Simulation summary

−2%-strained InAs was studied in VASP (HSE06, coarse mesh), where its radiative coefficient B equals 0.796 10⁻¹⁰ cm³/s, its log10 of the direct hole Auger coefficient Cp equals -27.60 cm⁶/s and its height of the lowest X or L valley equals 1.08 eV.
GaSb was studied in VASP (mBJ), where its radiative coefficient B equals 0.881 10⁻¹⁰ cm³/s, its log10 of the direct electron Auger coefficient Cn equals -30.16 cm⁶/s and its height of the lowest X or L valley equals 0.156 eV.